First-principles data

When a Zn atom (bonded to 4 O; 3.99 Å from the defect) at interstitial H (charge -1; as a hydroxyl; nearest metals Zn at 2.2 Å, Zn at 2.3 Å, Zn at 2.4 Å, Zn at 2.4 Å and Zn at 2.5 Å) in amorphous indium-zinc oxide (1:5 In:Zn) is calculated with HSE06 on r2SCAN geometries (remark: such values missed their lab check; a learned potential made the glass; metals trap two of the electrons, and in HSE06 such forms are almost never as stable as charge +1; includes a lasting rearrangement of the glass), the ⁶⁷Zn quadrupolar coupling constant C_Q is 29.5 MHz.

We ran r2SCAN on a Zn atom (bonded to 4 O; 2.30 Å from the defect) at an O vacancy (charge 0; the missing O was bonded to 1 Ga and 3 Zn; nearest metals Ga at 1.4 Å, Zn at 1.7 Å, Zn at 2.0 Å, Zn at 2.3 Å and Zn at 3.4 Å) in amorphous gallium-zinc oxide (1:5 Ga:Zn) (remark: such values missed their lab check; a learned potential made the glass; the sign means little, as η is near 1) and found that its ⁶⁷Zn quadrupolar coupling constant C_Q is 21.5 MHz and its quadrupolar asymmetry parameter ηQ is 0.96.